Compound, Space group, Theory, Plasma energy [eV], "v_F,rms [×10⁵ m/s]", ρ_0λ product [×10⁻¹⁶ Ω m²], Minimum plasma frequency [eV], ħω_p (max) [eV], Best-axis ρλ [×10⁻¹⁶ Ω m²]
PtPd2Y5, I4/mcm, r2SCAN, 1.80, 1.75, 29.5, 1.53, 1.92, 26.3